Computed values

| crystal | case | functional | remark | result |
|---|---|---|---|---|
| thermal ALD of MoSi$_{2}$ on Si-terminated tetragonal MoSi$_{2}$(112) using MoI$_{4}$, SiH$_{4}$ and H$_{2}$ in sequence | doses: 10 Pa for 2 s then 100 Pa for 10 s then 100 Pa for 10 s, with 5 s purges | a mean-field microkinetic model on r²SCAN+rVV10//rev-vdW-DF2 (worse than guessing on published processes) | this model missed its lab check; growth from the precursor alone may be false; saturation is unsure, as dense layers rebuild the surface; a dose's limit may be the assumed depth at some temperatures | minimum temperature of the ALD window, scanned from 50 to 400 °C 250 °C; maximum deposition temperature within the ALD window, scanned from 50 to 400 °C 400 °C |
| thermal atomic layer deposition of Ni$_{2}$Si on the Ni-terminated (100) surface of δ-Ni$_{2}$Si (lattice parameters b < a < c) by sequential exposure to Ni(CH$_{2}$CHCH$_{2}$)$_{2}$ and SiH$_{2}$Cl$_{2}$ | doses: 10 Pa for 2 s then 100 Pa for 10 s, with 5 s purges | a mean-field microkinetic model on RPBE//rev-vdW-DF2 (worse than guessing on published processes) | this model missed its lab check; growth from the precursor alone may be false; the precursor already loosens a ligand as it lands; the model has no sink for the precursor's carbon, so any that stays limits growth; some by-products' volatility is assumed | minimum temperature of the ALD window, scanned from 50 to 400 °C 50 °C |
| thermal ALD of NiAl on Al/Ni-terminated NiAl(110) from Ni(tmeda)Cl2, then AlI3, then H2 | doses: 10 Pa for 2 s then 100 Pa for 10 s then 100 Pa for 10 s, with 5 s purges, tmeda: tetramethylethylenediamine | a mean-field microkinetic model on rev-vdW-DF2 (worse than guessing on published processes) | this model missed its lab check; the model has no sink for the precursor's carbon, so any that stays limits growth; rests on which adsorbates are assumed to crowd each other; the precursor may go on decomposing, so the real window may end far lower; the film may be impure; a dose's limit may be the assumed depth at some temperatures | minimum temperature of the ALD window, scanned from 50 to 400 °C 400 °C |
| thermal ALD of Ru on Ru(10-11) from Ru(tmm)(CO)3, then N2H4 | doses: 10 Pa for 2 s then 100 Pa for 10 s, with 5 s purges, tmm: trimethylenemethane | a mean-field microkinetic model on rev-vdW-DF2 (worse than guessing on published processes) | this model missed its lab check; the model has no sink for the precursor's carbon, so any that stays limits growth; rests on which adsorbates are assumed to crowd each other; the precursor may go on decomposing, so the real window may end far lower; the film may be impure | minimum temperature of the ALD window, scanned from 50 to 400 °C 350 °C |
| thermally driven atomic layer deposition of NiSi$_{2}$ on NiSi$_{2}$(111) (Si termination) with a Ni(η5-C5H5)2 half-cycle followed by the SiH$_{3}$N(CH$_{3}$)$_{2}$ half-cycle | doses: 10 Pa for 2 s then 100 Pa for 10 s, with 5 s purges | a mean-field microkinetic model on optB88-vdW//rev-vdW-DF2 (worse than guessing on published processes) | this model missed its lab check; growth from the precursor alone may be false; the model has no sink for the precursor's carbon, so any that stays limits growth | minimum temperature of the ALD window, scanned from 50 to 400 °C 325 °C |
| Rh-on-Rh(111) thermal ALD (Rh(EtCp)(chd) → O$_{2}$ → CH$_{3}$OH) | doses: 10 Pa for 2 s then 100 Pa for 10 s then 100 Pa for 10 s, with 5 s purges, chd: 1,3-cyclohexadiene | a mean-field microkinetic model on optB88-vdW//rev-vdW-DF2 (worse than guessing on published processes) | this model missed its lab check; the model has no sink for the precursor's carbon, so any that stays limits growth | minimum temperature of the ALD window, scanned from 50 to 400 °C 150 °C |
| thermal ALD of TaSi$_{2}$ on Si-terminated TaSi$_{2}$(10$\bar{1}$2) using TaF$_{5}$ and then Si$_{2}$H$_{6}$ | doses: 10 Pa for 2 s then 100 Pa for 10 s, with 5 s purges | a mean-field microkinetic model on optB88-vdW//rev-vdW-DF2 (worse than guessing on published processes) | this model missed its lab check; some by-products' volatility is assumed; saturation is unsure, as dense layers rebuild the surface; a dose's limit may be the assumed depth at some temperatures | minimum temperature of the ALD window, scanned from 50 to 400 °C 150 °C; maximum deposition temperature within the ALD window, scanned from 50 to 400 °C 400 °C |
| two-step (AB) thermal ALD of Ir on single-crystal Ir(111), A = Ir(CH$_{2}$CHCH$_{2}$)$_{3}$, B = O$_{3}$ | doses: 10 Pa for 2 s then 100 Pa for 10 s, with 5 s purges | a mean-field microkinetic model on optB88-vdW//rev-vdW-DF2 (worse than guessing on published processes) | this model missed its lab check; the precursor already loosens a ligand as it lands; the model has no sink for the precursor's carbon, so any that stays limits growth; saturation is unsure, as dense layers rebuild the surface | minimum temperature of the ALD window, scanned from 50 to 400 °C 175 °C |